ordered Sn0.2Ge0.8S0.2Te0.7Se0.1 (space group Pm, no. 6) by PBEsol -> ΔHf -0.18 eV atom⁻¹